Computed values

Task: estimate the HSE06+D3(BJ)//r2SCAN+rVV10 result for an isolated Zn adatom on the clean p(2×2) buckled-dimer Si(100) surface (prior to any reaction with the substrate) (remark: the same calculation in r2SCAN+rVV10 missed its lab check).
Answer: binding energy against the free atom (positive if bound) 1.31 eV

Q: What does rev-vdW-DF2 give for a single Ag adatom on bare Ge(100), with buckled dimers (p(2×2)) (unreacted with the surface) (remark: the same calculation in r2SCAN+rVV10 missed its lab check; may include a change of the surface itself)?
A: The binding energy against the free atom (positive if bound) is 2.12 eV.

Q: What does r2SCAN+rVV10 give for a single Sb adatom on hydroxylated monoclinic HfO2(-111), with 2.3 terminal OH and 2.3 bridging OH per nm² (unreacted with the surface) (remark: this method missed its lab check)?
A: The binding energy against the free atom (positive if bound) is 0.89 eV.

Q: What does r2SCAN+rVV10 give for an isolated Pd adatom on Ir(111) (prior to any reaction with the substrate) (remark: this method missed its lab check)?
A: The binding energy against the free atom (positive if bound) is 4.01 eV.

Task: estimate the GGA-PBEsol result for an isolated Sb adatom on clean wurtzite ZnO(101̄0) (prior to any reaction with the substrate) (remark: the same calculation in r2SCAN+rVV10 missed its lab check).
Answer: binding energy against the free atom (positive if bound) 1.85 eV

Q: What does r2SCAN+rVV10 give for a single Mn atom adsorbed on the pristine β-Mo₂N(001) surface (prior to any reaction with the substrate) (remark: this method missed its lab check; the slab's magnetism may be an artefact)?
A: The binding energy against the free atom (positive if bound) is 2.85 eV.

Task: estimate the RPBE result for Nb/WC(0001) (W-terminated, clean), single adatom (prior to any reaction with the substrate) (remark: the same calculation in r2SCAN+rVV10 missed its lab check).
Answer: binding energy against the free atom (positive if bound) 5.35 eV

Task: estimate the HSE06+D3(BJ)//r2SCAN+rVV10 result for a single Sb adatom on monolayer MoSe2 (unreacted with the surface) (remark: the same calculation in r2SCAN+rVV10 missed its lab check).
Answer: binding energy against the free atom (positive if bound) 0.49 eV

Task: estimate the HSE06+D3(BJ)//r2SCAN+rVV10 result for a single Zn adatom on hydroxylated α-Al2O3(0001), with 15.3 bridging OH per nm² (unreacted with the surface) (remark: the same calculation in r2SCAN+rVV10 missed its lab check).
Answer: binding energy against the free atom (positive if bound) 0.36 eV

Task: estimate the GGA-PBEsol result for a single Bi adatom on β-Si3N4(10-10) with 4.5 NH2 and 4.5 NH per nm² (prior to any reaction with the substrate) (remark: the same calculation in r2SCAN+rVV10 missed its lab check).
Answer: binding energy against the free atom (positive if bound) 0.15 eV

Task: estimate the r2SCAN+rVV10 result for a single Re adatom on uncoated RuAl(110) (prior to any reaction with the substrate) (remark: this method missed its lab check; the program warned about an electronic state; the slab's magnetism may be an artefact).
Answer: binding energy against the free atom (positive if bound) 5.63 eV

Q: What does GGA-PBEsol give for a single silver adatom on the (110) surface of molybdenum with half a monolayer of oxygen ordered (2×1) in threefold hollow sites (prior to any reaction with the substrate) (remark: the same calculation in r2SCAN+rVV10 missed its lab check)?
A: The binding energy against the free atom (positive if bound) is 2.33 eV.

Q: What does HSE06+D3(BJ)//r2SCAN+rVV10 give for an isolated ruthenium atom adsorbed on pristine monoclinic WO₃(001) (prior to any reaction with the substrate) (remark: the same calculation in r2SCAN+rVV10 missed its lab check)?
A: The binding energy against the free atom (positive if bound) is 2.90 eV.

Task: estimate the r2SCAN+rVV10 result for a single Re adatom on bare rutile TiO2(110) (prior to any reaction with the substrate) (remark: this method missed its lab check; rests on an intact structure that is metastable against reacting with the surface; depends on the slab's thickness).
Answer: binding energy against the free atom (positive if bound) 2.75 eV

Q: What does r2SCAN+rVV10 give for an isolated In adatom on Pt(111) (prior to any reaction with the substrate) (remark: this method missed its lab check; the program warned about an electronic state)?
A: The binding energy against the free atom (positive if bound) is 4.17 eV.

Task: estimate the GGA-PBEsol result for a single Bi adatom on bare GaN(10-10) (unreacted with the surface) (remark: the same calculation in r2SCAN+rVV10 missed its lab check).
Answer: binding energy against the free atom (positive if bound) 2.21 eV

Q: What does HSE06+D3(BJ)//r2SCAN+rVV10 give for a single Fe adatom on a free monolayer of MoS2, with one top S in 16 missing (prior to any reaction with the substrate) (remark: the same calculation in r2SCAN+rVV10 missed its lab check)?
A: The binding energy against the free atom (positive if bound) is 3.60 eV.